First-principles data

Formula, Symmetry, Case, Functional, Remark, E_surf [J/m^2]
orthorhombic PtSi (platinum silicide), Pnma, "(101) slab, outer planes as cut: Si/Si/Pt/Pt at depths of 0.0/0.7/0.8/0.9 Å, axes: 5.7 × 3.6 × 6.0 Å", optB88-vdW//rev-vdW-DF2, not checked against measurements, 1.36